DFT results

r²SCAN with semicore states gives an O atom (bonded to 3 In at 2.07 to 2.15 Å) in amorphous In-Ga-Zn oxide (In:Ga:Zn = 10:1:1) (defect-free, quenched sample 7) (remark: such values missed their lab check; a learned potential made the glass) a ¹⁷O NMR quadrupolar coupling parameter C_Q of 5.56 MHz.
HSE06 on r²SCAN geometries predicts that an O atom (bonded to 3 In; 2.88 Å from the defect) at an O vacancy holding two H (charge 0; as two H on metals; the missing O was bonded to 3 In and 1 Ga; nearest metals In at 1.9 Å, In at 2.1 Å, Ga at 2.4 Å, In at 2.5 Å and In at 3.9 Å) in amorphous In-Ga-O with In:Ga = 1:1 (remark: such values missed their lab check; a learned potential made the glass) has a ¹⁷O NMR quadrupolar coupling parameter C_Q of 5.09 MHz.